{"formula": "monoclinic zirconium dioxide", "sg": "P2₁/c, no. 14", "case": "N_O-Ti_Zr", "xc": "PBE0", "remark": "N_O–Ti_Zr(+5) may not be converged", "transition level above valence band (+5/+4) [eV]": 1.40}
{"formula": "Sc₄Pt₃Zn", "sg": "R3̄m, no. 166", "case": "(101̄1) surface plane, outermost layer Zn, subsurface Sc and, on the other side, outermost layer Sc, subsurface Pt, Sc, Pt, Sc and Pt", "xc": "r²SCAN", "mean surface energy [J/m²]": 1.50, "mean tensile surface stress averaged over directions [N/m]": 1.4}
{"formula": "PtSi₃P₂", "sg": "P1, no. 1", "case": "V_P, Wyck. 1a, frac. coords. 0.94 0.56 0.6", "xc": "r2SCAN with HSE06 band edges", "zero phonon line (hole capture at charge -1) [eV]": 0.56, "relaxation energy (hole capture at charge -1) [eV]": 0.21, "mean phonon energy (hole capture at charge -1) [meV]": 24, "lower bound on the Huang Rhys factor (hole capture at charge -1)": 8.9, "classical barrier to nonradiative capture (hole capture at charge -1) [eV]": 0.14, "emission peak if radiative (hole capture at charge -1) [eV]": 0.35}
{"formula": "A-lanthana", "case": "Si_La", "xc": "r²SCAN", "transition level above valence band (+1/-1) [eV]": 3.95}
{"formula": "GaSb", "case": "N migration by the interstitial mechanism, zinc-blende, charge 0, unpaired electrons: 1", "xc": "RPA+ on r2SCAN's orbitals", "remark": "The search reached its limit of time before it had tried every likely hop, so a lower path is likelier than usual; The final single points moved r2SCAN's barrier by +0.23 eV, so it depends on the k-points, or on which electronic state a run finds; r2SCAN's gap at that k-point is only 0.47 eV in one structure, and the RPA is unsure at small gaps; The program warned of lost_moment", "migration barrier (in all three dimensions) [eV]": 0.68}
{"formula": "TiV₇O₁₂", "sg": "P1, no. 1", "case": "(010) surface plane, outermost layer 0.5 O (out of 2 O), subsurface 2 O, 2 V and 2 V", "xc": "r²SCAN", "work function [eV]": 3.75}
{"formula": "scheelite-type SrZnF₄", "case": "V_F", "xc": "DD-RSH-CAM", "transition level above valence band (+1/0) [eV]": 9.34, "transition level below conduction band (+1/0) [eV]": 2.51, "transition level above valence band (0/-1) [eV]": 9.46, "transition level below conduction band (0/-1) [eV]": 2.39}
{"formula": "Si₂ON₂ (disilicon dinitride oxide)", "sg": "Cmc2₁, no. 36", "case": "Zr_Si", "xc": "r2SCAN with HSE06 band edges", "unpaired electrons (charge +1)": 1, "unpaired electrons (charge 0)": 0.00, "unpaired electrons (charge -2)": 0.00}